{"formula": "monoclinic HfO2", "sg": "P21/c", "case": "Si on Hf's site next to Y on Hf's site", "xc": "HSE06", "binding energy E_b (energy released on pairing) for E_F at midgap [eV]": 0.45, "binding energy E_b (energy released on pairing) for neutral defects [eV]": 0.96}